Relaxed structures from a DFT study of the Ga vacancy at the As core of the perfect 60° dislocation in GaAs (F-43m)

They can include metastable forms and reference structures, such as a clean host or a free molecule. Learned potentials proposed many of the starting structures, and made any amorphous part.

The defect in the dipole's cell (As288Ga287, charge +1), relaxed in r2SCAN:
575
Lattice="18.9511 -19.7375 -0.8986 22.6495 19.7375 0.508 0 0 16.0337" pbc="T T T"
As 24.825 -0.432 -0.224
As 23.017 -3.707 0.019
Ga 18.335 -2.882 0
Ga 25.325 -2.869 0.02
Ga 23.185 -6.171 0.146
As 16.093 -3.762 0.1
As 20.648 -16.859 0.205
Ga 23.025 -16.025 0.2
As 23.188 -13.558 0.235
As 25.607 -10.272 0.234
Ga 20.93 -9.454 0.225
As 20.878 -6.991 0.169
As 27.96 -6.919 0.211
Ga 16.276 -6.207 0.23
As 30.339 -3.436 0.192
Ga 16.125 -16.039 0.266
As 16.278 -13.585 0.328
Ga 25.55 -12.763 0.253
Ga 18.581 -12.744 0.266
As 18.626 -10.287 0.271
Ga 27.952 -9.438 0.275
Ga 30.303 -5.993 0.275
Ga 14.071 -9.49 0.388
As 14.019 -7.061 0.399
Ga 11.64 -3.032 0.41
As 11.149 -0.666 0.364
As 11.786 -10.289 0.509
Ga 32.882 -2.74 0.495
Ga 9.472 -6.369 0.625
As 7.163 -7.048 0.721
As 9.47 -3.986 0.739
As 40.438 -0.436 0.657
As 33.504 -0.318 0.737
Ga 35.915 0.442 0.691
As 36.462 2.866 0.836
Ga 5.202 -2.852 0.852
As 5.734 -0.435 1.049
Ga 8.155 0.343 1.026
Ga 1.214 0.441 1.033
Ga 32.139 3.97 1.007
Ga 34.445 7.04 0.959
As 8.824 2.756 1.133
As 29.902 3.112 1.144
As 32.131 6.36 1.058
Ga 27.564 7.078 1.24
Ga 29.816 10.281 1.163
Ga 11.347 3.469 1.289
As 11.314 6.013 1.26
Ga 13.651 6.929 1.336
As 13.661 9.448 1.28
As 27.525 9.498 1.255
Ga 22.983 10.286 1.349
Ga 25.345 13.595 1.333
Ga 25.448 3.745 1.414
As 18.412 6.158 1.414
As 25.316 6.19 1.354
Ga 20.719 6.988 1.407
As 20.677 9.448 1.377
Ga 16.007 10.273 1.352
As 23.04 12.742 1.376
As 16.07 12.76 1.355
Ga 18.432 13.557 1.396
As 25.53 16.046 1.404
As 16.26 2.845 1.478
As 23.213 2.862 1.509
Ga 18.564 3.696 1.501
As 18.63 16.021 1.456
Ga 21.007 16.864 1.46
As 14.463 -0.53 1.571
Ga 16.689 0.403 1.687
Ga 23.623 0.424 1.736
As 21.365 -0.438 1.756
As 28.274 -0.357 1.778
As 19.514 -3.715 2.029
Ga 21.793 -2.88 1.99
As 26.604 -3.656 2.069
Ga 14.934 -2.925 2.087
Ga 28.951 -2.771 2.125
Ga 30.27 0.905 2.07
Ga 19.537 -16.023 2.217
Ga 22.039 -12.733 2.24
As 22.093 -10.266 2.232
Ga 24.424 -9.451 2.228
As 17.424 -7.015 2.237
As 24.39 -6.975 2.167
Ga 19.702 -6.171 2.164
Ga 26.718 -6.137 2.192
As 17.202 -16.884 2.257
As 19.71 -13.564 2.263
Ga 15.182 -12.733 2.346
As 29.119 -10.314 2.299
Ga 17.485 -9.464 2.28
As 31.48 -6.887 2.311
As 15.2 -10.296 2.379
Ga 12.869 -6.268 2.418
As 12.756 -3.852 2.396
Ga 10.639 -9.523 2.537
Ga 33.859 -6.123 2.456
As 34.021 -3.638 2.505
As 10.615 -7.122 2.597
Ga 36.46 -2.864 2.567
As 36.974 -0.433 2.682
Ga 39.357 0.419 2.669
Ga 6.078 -6.202 2.75
As 6.168 -3.771 2.844
Ga 8.466 -3.079 2.79
Ga 32.574 0.73 2.785
Ga 35.464 3.788 2.86
As 35.54 6.211 2.942
As 2.285 -0.413 3.033
As 33.173 3.087 2.979
As 9.058 -0.713 3.072
Ga 4.665 0.436 3.056
As 5.206 2.866 3.099
Ga 7.649 3.623 3.135
Ga 30.997 7.116 3.086
As 30.966 9.518 3.144
Ga 28.761 3.906 3.166
As 7.758 6.115 3.162
As 28.718 6.313 3.226
Ga 10.133 6.899 3.24
As 12.668 2.716 3.321
As 24.117 9.459 3.347
Ga 12.489 10.321 3.264
Ga 26.398 10.31 3.276
As 26.431 12.745 3.323
Ga 13.141 0.249 3.44
As 26.598 2.914 3.425
Ga 14.988 3.647 3.435
As 14.881 6.129 3.362
As 21.886 6.163 3.416
Ga 17.211 6.972 3.404
Ga 24.165 7.01 3.362
As 17.185 9.447 3.365
Ga 19.516 10.266 3.381
As 19.58 12.731 3.397
Ga 21.911 13.567 3.39
Ga 24.451 16.891 3.426
As 19.769 2.862 3.53
Ga 22.044 3.708 3.498
As 22.113 16.024 3.451
As 17.91 -0.441 3.73
Ga 20.169 0.418 3.721
Ga 27.043 0.498 3.729
As 24.82 -0.432 3.786
As 23.009 -3.706 4.027
Ga 18.339 -2.876 4.016
Ga 25.319 -2.869 4.028
As 16.103 -3.751 4.107
As 20.646 -16.861 4.211
Ga 23.022 -16.023 4.207
As 23.189 -13.557 4.241
As 25.607 -10.273 4.242
Ga 20.928 -9.452 4.234
As 20.873 -6.99 4.178
As 27.961 -6.922 4.221
Ga 16.269 -6.194 4.239
Ga 23.181 -6.17 4.155
As 30.34 -3.437 4.2
Ga 16.125 -16.037 4.275
As 16.276 -13.58 4.337
Ga 25.551 -12.764 4.26
Ga 18.58 -12.742 4.275
As 18.623 -10.284 4.28
Ga 27.954 -9.442 4.286
Ga 30.303 -5.994 4.285
Ga 14.068 -9.481 4.397
As 14.014 -7.056 4.404
Ga 11.641 -3.01 4.432
As 11.136 -0.637 4.397
As 11.785 -10.287 4.519
Ga 32.883 -2.74 4.503
Ga 9.473 -6.366 4.626
As 7.163 -7.048 4.729
As 9.473 -3.984 4.747
As 40.429 -0.438 4.663
As 33.506 -0.318 4.745
Ga 35.918 0.443 4.699
As 36.463 2.867 4.844
Ga 5.174 -2.854 4.877
Ga 1.198 0.44 5.04
Ga 32.139 3.97 5.015
Ga 34.445 7.043 4.968
As 5.712 -0.439 5.067
Ga 8.137 0.329 5.072
As 8.816 2.746 5.144
As 32.132 6.36 5.067
As 29.903 3.113 5.153
Ga 27.563 7.077 5.248
Ga 29.815 10.282 5.17
Ga 11.337 3.465 5.271
As 11.311 6.009 5.263
Ga 13.649 6.926 5.341
As 13.66 9.445 5.289
As 27.524 9.497 5.264
Ga 25.336 13.591 5.345
Ga 25.446 3.744 5.424
As 18.408 6.155 5.422
As 25.315 6.189 5.363
Ga 20.715 6.985 5.415
As 20.673 9.445 5.386
Ga 16.006 10.272 5.361
Ga 22.978 10.283 5.359
As 23.033 12.739 5.386
As 16.069 12.759 5.364
Ga 18.432 13.556 5.405
As 25.51 16.041 5.421
As 16.253 2.841 5.481
As 23.21 2.861 5.519
Ga 18.557 3.692 5.508
As 18.632 16.019 5.464
Ga 21.01 16.861 5.468
As 14.466 -0.542 5.551
Ga 16.686 0.399 5.68
Ga 23.619 0.423 5.749
As 21.359 -0.439 5.77
As 28.275 -0.357 5.785
As 19.511 -3.715 6.046
Ga 21.791 -2.88 6.005
As 26.604 -3.657 6.075
Ga 14.931 -2.925 6.091
Ga 28.951 -2.771 6.132
Ga 30.27 0.906 6.075
Ga 19.539 -16.026 6.226
Ga 22.04 -12.735 6.248
As 22.094 -10.268 6.238
Ga 24.423 -9.452 6.235
As 17.418 -7.009 6.245
As 24.39 -6.976 6.173
Ga 19.699 -6.171 6.175
Ga 26.718 -6.137 6.199
As 17.204 -16.886 6.263
As 19.711 -13.566 6.269
As 29.119 -10.327 6.311
Ga 17.482 -9.459 6.289
As 31.479 -6.892 6.321
Ga 15.18 -12.728 6.356
As 15.197 -10.289 6.389
Ga 12.867 -6.264 6.423
As 12.753 -3.85 6.424
Ga 10.638 -9.519 6.545
Ga 33.858 -6.126 6.465
As 34.02 -3.641 6.514
As 10.614 -7.119 6.604
Ga 36.46 -2.866 6.575
As 36.975 -0.435 6.692
Ga 39.359 0.417 6.68
Ga 6.075 -6.201 6.756
Ga 8.464 -3.084 6.791
Ga 32.574 0.73 6.793
As 6.163 -3.773 6.857
Ga 35.464 3.787 6.869
As 2.26 -0.414 7.04
As 33.173 3.087 6.988
As 35.54 6.212 6.95
As 9 -0.715 7.126
Ga 4.629 0.442 7.056
As 5.197 2.865 7.106
Ga 7.64 3.618 7.144
Ga 30.997 7.117 7.095
Ga 28.762 3.907 7.175
As 7.754 6.11 7.17
As 28.719 6.314 7.235
As 30.966 9.519 7.151
As 12.655 2.723 7.315
Ga 10.132 6.878 7.253
Ga 12.487 10.313 7.274
Ga 26.396 10.308 7.284
As 26.429 12.743 7.332
Ga 13.098 0.266 7.36
As 26.599 2.915 7.433
Ga 14.982 3.64 7.439
As 14.877 6.121 7.37
As 21.882 6.159 7.425
Ga 17.207 6.966 7.412
Ga 24.162 7.008 7.371
As 17.182 9.441 7.374
As 24.115 9.456 7.356
Ga 19.513 10.263 7.391
As 19.577 12.727 7.407
Ga 21.908 13.564 7.402
Ga 24.444 16.888 7.445
As 19.762 2.856 7.538
Ga 22.039 3.704 7.507
As 22.107 16.021 7.466
As 17.888 -0.45 7.737
Ga 20.154 0.412 7.736
Ga 27.046 0.499 7.737
As 24.824 -0.432 7.794
As 23.017 -3.708 8.034
Ga 18.326 -2.883 8.032
Ga 25.324 -2.869 8.036
As 16.078 -3.75 8.127
As 20.646 -16.861 8.223
Ga 23.025 -16.027 8.22
As 25.606 -10.273 8.249
Ga 20.93 -9.454 8.241
As 20.877 -6.992 8.183
As 27.96 -6.922 8.227
Ga 23.184 -6.172 8.162
As 30.339 -3.437 8.208
Ga 16.126 -16.041 8.281
As 16.279 -13.586 8.339
As 23.188 -13.559 8.251
Ga 25.55 -12.764 8.267
Ga 18.582 -12.745 8.281
As 18.626 -10.287 8.284
Ga 27.953 -9.442 8.292
Ga 16.268 -6.194 8.252
Ga 30.302 -5.994 8.292
Ga 14.065 -9.476 8.41
As 14.007 -7.043 8.418
Ga 11.609 -2.995 8.427
As 11.129 -0.621 8.364
As 11.785 -10.288 8.525
Ga 32.882 -2.741 8.511
Ga 9.473 -6.353 8.628
As 7.167 -7.045 8.734
As 40.431 -0.439 8.677
Ga 35.918 0.442 8.707
As 9.456 -3.972 8.767
As 33.506 -0.319 8.752
Ga 5.182 -2.858 8.897
As 36.463 2.866 8.852
Ga 32.14 3.971 9.024
Ga 34.446 7.041 8.976
As 5.655 -0.437 9.06
Ga 1.202 0.441 9.06
As 8.77 2.696 9.147
As 32.132 6.361 9.076
Ga 8.061 0.244 9.176
As 29.903 3.114 9.162
Ga 29.817 10.285 9.176
Ga 11.271 3.39 9.261
As 11.304 5.964 9.281
Ga 13.634 6.902 9.348
Ga 27.564 7.08 9.256
As 13.654 9.428 9.299
As 27.526 9.5 9.272
Ga 25.448 3.746 9.431
As 18.402 6.143 9.43
As 25.316 6.19 9.371
Ga 20.711 6.979 9.425
As 20.671 9.439 9.396
Ga 15.999 10.261 9.37
Ga 22.977 10.28 9.369
As 23.034 12.736 9.397
As 16.066 12.751 9.374
Ga 18.427 13.551 9.415
Ga 25.338 13.59 9.355
As 25.516 16.038 9.436
As 16.24 2.819 9.489
As 23.213 2.861 9.525
Ga 18.551 3.68 9.519
As 18.627 16.016 9.474
Ga 21.003 16.861 9.48
As 14.397 -0.567 9.573
Ga 16.665 0.374 9.697
As 21.364 -0.441 9.774
As 28.276 -0.357 9.793
Ga 23.623 0.423 9.755
As 19.524 -3.719 10.046
Ga 21.801 -2.881 10.008
As 26.606 -3.657 10.084
Ga 14.927 -2.934 10.135
Ga 28.953 -2.771 10.14
Ga 30.271 0.906 10.084
Ga 19.538 -16.025 10.236
As 22.094 -10.268 10.247
Ga 24.424 -9.452 10.243
As 17.428 -7.02 10.246
As 24.391 -6.976 10.182
Ga 19.707 -6.175 10.181
Ga 26.719 -6.137 10.207
As 17.202 -16.885 10.273
As 19.711 -13.565 10.278
Ga 22.04 -12.734 10.256
As 29.118 -10.324 10.315
Ga 17.489 -9.469 10.294
As 31.478 -6.892 10.327
Ga 15.184 -12.741 10.358
As 15.206 -10.305 10.386
Ga 12.856 -6.305 10.457
Ga 33.857 -6.126 10.472
As 12.715 -3.867 10.456
As 34.019 -3.641 10.522
Ga 10.637 -9.535 10.554
As 10.604 -7.133 10.603
Ga 36.457 -2.866 10.584
As 36.973 -0.434 10.701
Ga 39.356 0.418 10.69
Ga 6.1 -6.173 10.759
Ga 8.506 -2.896 10.775
Ga 32.574 0.729 10.8
As 6.232 -3.744 10.868
Ga 35.465 3.785 10.876
As 9.346 -0.637 11.024
As 33.173 3.085 10.996
As 35.541 6.208 10.957
As 2.271 -0.414 11.062
Ga 4.651 0.434 11.089
As 5.205 2.864 11.12
Ga 7.653 3.626 11.146
Ga 30.996 7.116 11.104
Ga 28.762 3.908 11.184
As 7.752 6.115 11.179
As 28.718 6.315 11.243
As 30.964 9.519 11.159
Ga 10.129 6.883 11.251
Ga 12.487 10.314 11.279
Ga 26.406 10.321 11.293
As 26.451 12.758 11.341
As 12.588 2.652 11.377
As 26.599 2.916 11.441
As 14.857 6.088 11.381
As 21.888 6.162 11.433
Ga 17.198 6.943 11.421
Ga 24.168 7.014 11.379
As 17.173 9.424 11.383
As 24.124 9.463 11.364
Ga 19.506 10.253 11.399
As 19.573 12.721 11.415
Ga 21.905 13.561 11.41
As 19.769 2.857 11.545
Ga 14.978 3.599 11.462
Ga 22.046 3.707 11.514
As 22.104 16.019 11.474
Ga 24.44 16.89 11.453
Ga 13.476 0.359 11.579
As 17.9 -0.451 11.743
Ga 20.166 0.414 11.737
Ga 27.046 0.5 11.745
As 24.825 -0.432 11.801
As 23.018 -3.708 12.043
Ga 18.357 -2.882 12.032
Ga 25.325 -2.869 12.044
As 16.121 -3.769 12.12
As 20.646 -16.86 12.232
Ga 23.025 -16.024 12.225
As 20.879 -6.993 12.193
As 27.96 -6.922 12.235
Ga 23.186 -6.172 12.171
As 30.34 -3.437 12.216
Ga 16.125 -16.04 12.291
As 23.188 -13.557 12.26
Ga 25.549 -12.763 12.278
Ga 18.581 -12.746 12.29
As 18.627 -10.288 12.294
As 25.606 -10.273 12.258
Ga 20.931 -9.455 12.25
Ga 27.953 -9.442 12.299
Ga 16.286 -6.215 12.255
Ga 30.303 -5.994 12.3
As 16.278 -13.585 12.351
Ga 14.078 -9.514 12.408
As 14.034 -7.091 12.412
As 11.787 -10.295 12.534
As 11.71 -2.808 12.486
Ga 32.881 -2.741 12.519
Ga 9.529 -6.333 12.639
As 7.203 -6.999 12.742
As 9.544 -3.908 12.722
As 40.429 -0.437 12.686
Ga 35.917 0.442 12.717
As 33.504 -0.319 12.761
Ga 5.192 -2.841 12.875
Ga 8.231 0.286 12.938
As 36.463 2.866 12.861
Ga 32.139 3.968 13.032
Ga 34.446 7.035 12.984
As 5.77 -0.436 13.069
Ga 1.199 0.441 13.069
As 32.131 6.357 13.083
As 8.806 2.736 13.163
As 29.903 3.111 13.169
Ga 29.838 10.316 13.185
Ga 11.299 3.461 13.345
As 11.308 6.002 13.285
Ga 27.573 7.094 13.264
As 13.657 9.437 13.304
As 27.544 9.52 13.279
Ga 25.452 3.752 13.439
As 18.406 6.148 13.44
As 25.324 6.199 13.379
Ga 13.646 6.916 13.364
Ga 20.716 6.983 13.431
As 20.674 9.443 13.403
Ga 16.003 10.266 13.377
Ga 22.98 10.284 13.375
As 23.039 12.74 13.402
As 16.067 12.754 13.38
Ga 18.429 13.554 13.422
Ga 25.344 13.597 13.358
As 25.525 16.047 13.436
As 16.256 2.828 13.509
As 23.216 2.866 13.534
Ga 18.566 3.687 13.525
As 18.627 16.018 13.482
Ga 21.003 16.862 13.488
As 14.441 -0.554 13.665
Ga 16.704 0.391 13.705
As 21.367 -0.438 13.781
As 28.275 -0.358 13.802
Ga 23.626 0.427 13.762
Ga 21.803 -2.879 14.019
As 19.526 -3.718 14.059
As 26.606 -3.657 14.093
Ga 14.945 -2.979 14.097
Ga 28.953 -2.771 14.149
Ga 30.27 0.905 14.093
Ga 19.538 -16.023 14.244
As 24.391 -6.976 14.191
Ga 19.709 -6.175 14.19
Ga 26.719 -6.137 14.215
As 17.202 -16.884 14.282
As 19.71 -13.564 14.288
Ga 22.039 -12.734 14.266
As 22.094 -10.268 14.257
As 29.118 -10.317 14.324
Ga 17.489 -9.469 14.305
Ga 24.424 -9.452 14.253
As 17.43 -7.02 14.262
As 31.479 -6.889 14.335
Ga 15.184 -12.739 14.372
As 15.205 -10.303 14.405
Ga 12.873 -6.352 14.424
As 12.753 -3.923 14.398
Ga 33.858 -6.125 14.48
As 34.019 -3.64 14.53
Ga 10.635 -9.537 14.559
As 10.607 -7.134 14.625
Ga 36.457 -2.865 14.593
As 36.973 -0.433 14.71
Ga 39.356 0.419 14.699
Ga 6.092 -6.193 14.772
As 6.203 -3.762 14.846
Ga 8.504 -3.042 14.816
Ga 32.573 0.729 14.81
Ga 35.464 3.785 14.886
As 33.172 3.085 15.005
As 35.541 6.208 14.968
As 9.092 -0.682 15.055
As 2.294 -0.413 15.056
Ga 4.684 0.434 15.066
As 5.206 2.867 15.125
Ga 30.995 7.114 15.11
Ga 7.645 3.624 15.157
Ga 28.762 3.906 15.191
As 7.755 6.115 15.188
As 30.963 9.517 15.168
As 28.718 6.314 15.251
Ga 10.13 6.894 15.269
Ga 12.488 10.317 15.288
Ga 26.404 10.316 15.299
As 26.443 12.752 15.345
As 12.669 2.731 15.362
As 26.599 2.916 15.449
As 14.883 6.128 15.39
As 21.888 6.163 15.44
Ga 17.212 6.971 15.431
Ga 24.167 7.013 15.386
As 17.185 9.445 15.39
As 24.122 9.462 15.371
Ga 19.515 10.266 15.407
As 19.58 12.73 15.422
Ga 21.911 13.567 15.416
Ga 13.154 0.284 15.537
Ga 14.996 3.649 15.47
Ga 22.047 3.708 15.522
As 22.111 16.024 15.48
Ga 24.448 16.894 15.453
As 19.77 2.86 15.556
Ga 20.166 0.415 15.743
As 17.9 -0.446 15.761
Ga 27.047 0.499 15.753
